With a mean-field microkinetic model on optB88-vdW//rev-vdW-DF2 (worse than guessing on published processes), we obtain for thermal ALD of NiSi on Ni/Si-terminated NiSi(111) from Ni(dmap)2, then SiH2Cl2 (doses: 10 Pa for 2 s then 100 Pa for 10 s, with 5 s purges, dmap: 1-dimethylamino-2-propoxide) (remark: this model missed its lab check; the precursor already loosens a ligand as it lands; the model has no sink for the precursor's carbon, so any that stays limits growth; saturation is unsure, as dense layers rebuild the surface; no growth of NiSi, with solid C favoured; that may be false, as this functional puts deposition too far uphill; not yet steady) a net growth per cycle (GPC) of Ni at 200 °C of 0.023 atoms/nm², a net growth per cycle (GPC) of Si at 200 °C of 0.011 atoms/nm², a net growth per cycle (GPC) of Ni at 400 °C of 0.013 atoms/nm² and a net growth per cycle (GPC) of Si at 400 °C of 0.0065 atoms/nm².
With a mean-field microkinetic model on rev-vdW-DF2 (worse than guessing on published processes), we obtain for Ni2Si growth by thermal ALD from alternating pulses of Ni(CH2CHCH2)2 (first) and SiH2I2 (second) on a δ-Ni2Si(100) substrate with Ni termination (cell axes b < a < c) (doses: 10 Pa for 2 s then 100 Pa for 10 s, with 5 s purges) (remark: this model missed its lab check; growth from the precursor alone may be false; the precursor already loosens a ligand as it lands; the model has no sink for the precursor's carbon, so any that stays limits growth; some by-products' volatility is assumed; saturation is unsure, as dense layers rebuild the surface; by-products leave only because the model's crowding weakens their binding; self-limited growth, off the film's composition, with solid C favoured) a net growth per cycle (GPC) of Ni at 100 °C of 2.6 atoms/nm² and a net growth per cycle (GPC) of Si at 100 °C of 5.3 atoms/nm².
Calculations on thermal ALD of NiSi2 on Si-terminated NiSi2(111) from Ni(PF3)4, then SiHCl3, then H2 (doses: 10 Pa for 2 s then 100 Pa for 10 s then 100 Pa for 10 s, with 5 s purges) with a mean-field microkinetic model on RPBE//rev-vdW-DF2 (worse than guessing on published processes) (remark: this model missed its lab check; saturation is unsure, as dense layers rebuild the surface; no growth of NiSi2; that may be false, as this functional puts deposition too far uphill) yield a net growth per cycle (GPC) of Ni at 100 °C of 0.00 atoms/nm², a net growth per cycle (GPC) of Si at 100 °C of 0.00 atoms/nm², a net growth per cycle (GPC) of Ni at 200 °C of 0.00 atoms/nm², a net growth per cycle (GPC) of Si at 200 °C of 0.00 atoms/nm², a net growth per cycle (GPC) of Ni at 300 °C of 0.00 atoms/nm² and a net growth per cycle (GPC) of Si at 300 °C of 0.00 atoms/nm².